[ωB97M-V//r²SCAN+rVV10] imidazole adsorbed on amorphous SiO2 with 4.1 Si-CH3 per nm², associative (non-dissociative) adsorption at 0.69 nm⁻² (remark: not checked against measurements; one small patch, and a learned potential made the glass): adsorption energy (negative if bound) = -0.79 eV